r²SCAN+rVV10 gives glassy La$_{27.5}$Mg$_{9.4}$Hf$_{4.1}$O$_{58.9}$ (remark: a learned potential made the glass) a mass density of 6.15 g/cm^3. r²SCAN+rVV10 gives glassy InSnTeSe (atomic ratio In:Sn:Te:Se = 11:7:30:52) (remark: a learned potential made the glass) an isochoric specific heat capacity from harmonic phonons at 100 K of 0.194 J/(g K), an isochoric specific heat capacity from harmonic phonons at 150 K of 0.220 J/(g K), an isochoric specific heat capacity from harmonic phonons at 200 K of 0.232 J/(g K), an isochoric specific heat capacity from harmonic phonons at 250 K of 0.237 J/(g K), an isochoric specific heat capacity from harmonic phonons at 300 K of 0.241 J/(g K) and an isochoric specific heat capacity from harmonic phonons at 400 K of 0.244 J/(g K).